First-principles data

| Crystal | Space group | Case | Functional | Remark | Result |
|---|---|---|---|---|---|
| zinc-blende BP | F-43m | Sb on B's site, charge +1, 1 unpaired electron, no free-carrier scattering | r²SCAN + T-matrix and Boltzmann transport | this method missed its lab check on dopants that give free carriers; leaves out scattering by the defect's spin or reorientation | defect density required to reduce the lattice thermal conductivity by 10% at room temperature 1.6e+18 cm⁻³; defect density required to reduce the lattice thermal conductivity by 50% at room temperature 2.9e+19 cm⁻³ |
| Ga1 In1 O4 Zn1 | No. 160 | point defect N_O, uncharged defect, 1 unpaired electron, oxygen position with 3 Ga and 1 Zn in the first shell, ordered lattice, mean over crystal directions | HSE06 (partly with r²SCAN force constants) + T-matrix and Boltzmann transport | the same calculation in r2SCAN missed its lab check; leaves out scattering by the defect's spin or reorientation; the real, disordered material conducts heat much less well | defect density required to reduce the lattice thermal conductivity by 10% at room temperature 8e+20 cm⁻³ |